{"compound": "beta-MoSi2", "space_group": "P6_222", "system": "interstitial titanium atom", "method": "r2SCAN with HSE06 band edges", "remark": "an unsure finite-size correction; a lower state may be missing; such peaks were too low in GaN; this method missed its lab check on levels", "luminescence band maximum for radiative capture of a hole by the defect with charge +1 [eV]": 0.19}
{"compound": "reaction CoCp2* → Co(cyclo[CCHCHCHCH])(Cp)* + H* on Al/Co-terminated CoAl(110)", "method": "harmonic transition-state theory on r2SCAN+rVV10//rev-vdW-DF2", "remark": "the same calculation in rev-vdW-DF2 missed its lab check on barriers; the program warned about an electronic state; the slab's lower magnetic state isn't used", "log10(k_1/s⁻¹), forward step, T = 200 °C": 12.2, "log10(k_1/s⁻¹), forward step, T = 300 °C": 12.4, "log10(k_1/s⁻¹), forward step, T = 400 °C": 12.6}
{"compound": "clean amorphous InGaZnO4 surface", "system": "O atom (bonded to C, and to Zn of the surface) of intact adsorbed acetic acid, adsorbed at an areal density of 0.86/nm²", "method": "PBEsol ΔSCF on r2SCAN+rVV10 geometries", "remark": "its lab check passed, but had no case like this; one small patch, and a learned potential made the glass; at best metastable, as a reacted form is lower", "E_B(O 1s) (adsorbate-free surface E_vac = 0, calibrated to one experimental line) [eV]": 537.94, "O 1s chemical shift referenced to the substrate's own O 1s line [eV]": 1.85}
{"compound": "hydroxyl-covered monoclinic HfO2(-111) with OH densities of 2.3 nm⁻² (terminal) and 2.3 nm⁻² (bridging)", "system": "C atom (bonded to O and Ru; one of 3 alike) of intact adsorbed tricarbonyl(2,3-dimethylbutadiene)ruthenium, adsorbed at an areal density of 0.76/nm²", "method": "PBEsol ΔSCF on r2SCAN+rVV10 geometries", "remark": "not checked against measurements; less sure, as electrons probably drifted into a level that the hole pulls down", "core-level C 1s binding-energy shift (relative to C bonded to O and Ru in gaseous Ru(dmbd)(CO)3) [eV]": -0.10}
{"compound": "neutral Ba atom interacting with a neutral Pt atom in vacuum", "system": "lowest electronic state found, head-on collision, vs. center-of-mass energy", "method": "scalar-relativistic MP2", "remark": "not checked against measurements", "internuclear separation at closest approach for E = 300 eV [Å]": 1.028, "internuclear separation at closest approach for E = 3000 eV [Å]": 0.572}
{"compound": "bare NiAl(110)", "system": "surface Ni atom (bonded to 6 Al and 4 Ni, and to C of the adsorbate; 0.1 Å below the adsorbate-free surface's top heavy atom; one of 2 alike) beside reacted GaEt3 (split into C4H10Ga (on Al and Ni) and C2H5 (on Al and Ni)), coverage 1.08 per nm²", "method": "RPBE ΔSCF on r2SCAN+rVV10 geometries", "remark": "its lab check passed, but had no case like this; other products may be lower", "Ni 2p3/2 binding energy (referenced to the Fermi level, calibrated to one measured line) [eV]": 852.45, "Ni 2p3/2 chemical shift referenced to the substrate's own Ni 2p3/2 line [eV]": -0.43}
{"compound": "Zr(CH3)Cp adsorbed on Si-terminated ZrSi2(021) (axes c < a < b)", "method": "r2SCAN+rVV10//rev-vdW-DF2", "remark": "the same calculation in rev-vdW-DF2 missed its lab check", "reaction energy of formation from solid zirconium, gaseous CH4 and gaseous H2 [eV]": 3.98}
{"compound": "Nb2N", "space_group": "P-31m", "system": "silver on the nitrogen site, energetically preferred inequivalent site, rich-limit μ set by the bulk elements or by vacancies forming spontaneously, secondary compounds excluded", "method": "DFT (r2SCAN)", "remark": "not checked against measurements", "E_sol(Ag), Nb-rich, μ_Ag = E_bulk(Ag) [eV]": 5.72, "E_sol(Ag), N-rich, μ_Ag = E_bulk(Ag) [eV]": 8.88}
{"compound": "4H-SiC(11-20) with H on all other sites", "system": "reaction SiCl2(g) → SiCl2* (addition to dangling bonds; one Si atom bonds to the bare site) at a bare Si atom, H* on an C next to the site, 1.07 nm² cell", "method": "r2SCAN+rVV10", "change in zero-point energy from the separated reactants to the product [eV]": 0.05}
{"compound": "dissociation step *RuH(PF3)2 → *RuH(PF3) + *PF3 on the (0001) facet of Ru", "method": "harmonic transition-state theory on r2SCAN+rVV10//rev-vdW-DF2", "remark": "the same calculation in rev-vdW-DF2 missed its lab check on barriers; a bond is so stretched that an adsorbate may be little more than its pieces; a ligand is bound by another atom than usual", "log10(k_1/s⁻¹), forward step, T = 200 °C": 12.6, "log10(k_1/s⁻¹), forward step, T = 300 °C": 12.6, "log10(k_1/s⁻¹), forward step, T = 400 °C": 12.7, "base-10 logarithm of the per-site reverse rate constant in s⁻¹ at 300 °C and unit coverages": 8.2}
{"compound": "dimerized Si(100) (2×1) with a monolayer of H, one on each dimer atom", "system": "B atom (in BCl2; bonded to 2 Cl, and to Si of the surface) of the adsorbed product of the step Si-H* + BCl3 → Si-BCl2* + HCl, adsorbed at an areal density of 0.85/nm²", "method": "r2SCAN+rVV10", "remark": "the product may have lower forms", "B–Cl bond length [Å]": 1.75, "r(B_ads–Si_surf) [Å]": 2.00, "vertical position with respect to the top non-H surface atom prior to adsorption [Å]": 1.9}
{"compound": "Si3H8 on Si-terminated NiSi2(111)", "method": "r2SCAN+rVV10//rev-vdW-DF2", "remark": "the same calculation in rev-vdW-DF2 missed its lab check on binding energies", "harmonic-oscillator adsorption free energy at 10 Pa, 200 °C [eV]": 0.73, "harmonic-oscillator adsorption free energy at 10 Pa, 300 °C [eV]": 0.97, "harmonic-oscillator adsorption free energy at 10 Pa, 400 °C [eV]": 1.21}
{"compound": "6-atom copper nucleus on the clean α-MoO3(010) surface", "system": "most stable structure located, not reacted with the substrate", "method": "r2SCAN+rVV10", "remark": "this method missed its lab check; may include a change of the surface itself", "excess energy per atom relative to the bulk metal [eV]": 1.00, "per-atom atomization energy of the supported cluster, to free atoms and the bare surface [eV]": 3.14, "fragmentation energy, N → 4 + 2 atoms, both fragments adsorbed [eV]": -0.08, "fragmentation energy, N → 3 + 3 atoms, both fragments adsorbed [eV]": 0.44}
{"compound": "Si-substituted InAs (F-43m, 1.56% Si occupancy on the As site, 2.8×10²⁰ cm⁻³)", "system": "periodic dopant array, charge state q = 0, cell fixed to the undoped r2SCAN+rVV10 lattice, no SOC", "method": "TASK on r2SCAN geometries", "remark": "not checked against measurements", "penetration of the Fermi level into the valence band [eV]": 0.115, "conduction band edge energy measured from the Fermi level [eV]": 0.757}
{"compound": "reaction MoF6(g) + 3/2 N2H4(g) → Mo(s) + 3/2 N2(g) + 6 HF(g)", "method": "r2SCAN+rVV10//rev-vdW-DF2", "remark": "this method missed its lab check, putting depositions too far uphill", "ΔE_rxn (electronic) [eV]": 1.45, "free energy of reaction, ΔG_r, at 200 °C and a partial pressure of 1 bar for each gas [eV]": -2.26, "free energy of reaction, ΔG_r, at 300 °C and a partial pressure of 1 bar for each gas [eV]": -2.95, "free energy of reaction, ΔG_r, at 400 °C and a partial pressure of 1 bar for each gas [eV]": -3.66}
{"compound": "Sc-substituted polar orthorhombic Hf0.25Zr0.75O2 with Sc on 6.25% of cation sites and 1.56% of the O sites vacant to compensate it", "system": "fully relaxed Zr23Hf7Sc2O63 supercell, one special quasi-random structure", "method": "hybrid DFT (HSE06)", "remark": "not checked against measurements", "⟨ε_∞⟩": 4.57}
{"compound": "corundum (Al2O3)", "system": "pair made of an interstitial hydrogen atom and the oxygen vacancy, C1-symmetric defect with net charge -3", "method": "DFT (r2SCAN)", "minimum H-Al bond distance at the defect site [Å]": 1.584, "total spin moment m_spin [μ_B]": 0}
{"compound": "the gas-phase reaction W(OtBu)6 + H2O → W(OH)(OtBu)5 + tBuOH", "method": "r2SCAN-D4//PBE0-D3(BJ)", "remark": "not checked against measurements; the barrier from the reactants' complex may be much higher", "H_TS − ΣH(separated reactants) at 298 K, one step [kJ/mol]": 146.1}
{"compound": "the gas-phase reaction Ti(NMe2)3(OMe) → TiH(NMe2)3 + HCHO", "method": "transition-state theory on CCSD(T)//PBE0-D3(BJ)", "remark": "not checked against measurements; the saddle lies below the separated products", "log10 k∞ (s⁻¹) at 200 °C": -15.1, "log10 k∞ (s⁻¹) at 300 °C": -10.3, "log10 k∞ (s⁻¹) at 400 °C": -6.8}
{"compound": "amorphous In-Zn oxide (In:Zn = 1:5)", "system": "O atom (bonded to 5 Zn at 1.90 to 2.29 Å), defect-free, quenched sample 2", "method": "DFT (r2SCAN)", "remark": "such values missed their lab check; a learned potential made the glass", "¹⁷O C_Q [MHz]": 1.32, "η (EFG)": 0.71}
{"compound": "amorphous multicomponent oxide with In, Ga and Zn cations in a mole ratio of 2:1:1", "system": "O atom (bonded to 4 In; 3.39 Å from the defect) at interstitial H (charge +1; as a hydroxyl; nearest metals In at 2.5 Å, Ga at 2.7 Å, In at 2.7 Å, In at 2.8 Å and In at 3.1 Å)", "method": "HSE06 on r2SCAN geometries", "remark": "such values missed their lab check; a learned potential made the glass", "¹⁷O C_Q [MHz]": 3.41}
{"compound": "a-SiO2 with 4.1 OH/nm²", "system": "reaction O-SiHMe2* + H2O → O-SiMe2(OH)* + H2 (co-reactant's ligand exchange; following O-H* + SiH2Me2 → O-SiHMe2* + H2; the grafted Si is bonded to one O of the surface), surface cell area 1.45 nm²", "method": "transition-state theory on RPBE//r2SCAN+rVV10", "remark": "r2SCAN+rVV10 missed its lab check on barriers; one patch of a glass that a learned potential made", "log₁₀ of the rate of crossing the barrier from the gas, per free site, in s⁻¹, at p = 1 Torr and T = 100 °C": -19.5, "log₁₀ of the rate of crossing the barrier from the gas, per free site, in s⁻¹, at p = 1 Torr and T = 200 °C": -15.3, "log₁₀ of the rate of crossing the barrier from the gas, per free site, in s⁻¹, at p = 1 Torr and T = 300 °C": -12.5, "log₁₀ of the rate of crossing the barrier from the gas, per free site, in s⁻¹, at p = 1 Torr and T = 400 °C": -10.6, "log10[k(100 °C)/s⁻¹], starting from the adsorbed state": -12.0, "log10[k(200 °C)/s⁻¹], starting from the adsorbed state": -7.3}
{"compound": "gas-phase dissociative ionization e⁻ + InMe2(NHMe) → InMe2 + NHMe⁺ (rearranged) + 2 e⁻", "method": "ωB97M-V//ωB97X-D3(BJ)", "remark": "not checked against measurements", "thermochemical reaction threshold ΔE(0 K) [eV]": 8.89}
{"compound": "clean (110) surface of tungsten", "system": "WCl5 adsorbed on a full inhibitor layer of butanethiol (bound by BuSH → C4H9* + S* + ½ H2; 2.7 per nm²), less one molecule per cell,, 1.48 nm² surface unit cell", "method": "transition-state theory on optB88-vdW//r2SCAN+rVV10", "remark": "not checked against measurements; with estimated vibrations", "Arrhenius E_a for molecular desorption at 400 °C [eV]": 4.45, "log10 of the molecular desorption rate constant in s⁻¹ at 250 °C": -25.3, "log10 of the molecular desorption rate constant in s⁻¹ at 400 °C": -15.7, "log10 of the molecular desorption rate constant in s⁻¹ at 550 °C": -9.7}